Calculated properties

1. MgSnP2 (No. 122): PET-OMAD-S (machine-learned potential) volume 25 Å³ per atom
2. 3R-MoS2 (R3m), +3% uniaxial strain along [11-20], other dimensions held: GFN1-xTB (tight binding) (remark: doubtful: it relaxed to a cell whose proportions differ from the given one's by over 8%) energy relative to the unstrained cell 7.001 meV/atom, uniaxial stress, positive in tension 4.061 GPa
3. Cs2NaCaF6 (No. 225), P = 6 GPa: HSE12s volume 16 Å³ per atom
4. anti-ThCr2Si2-type Gd2BiO2, ε = +1% along [001], all other strain components zero: DFT (r2SCAN) lowest optical phonon at the zone centre (negative if imaginary) 52.55 cm⁻¹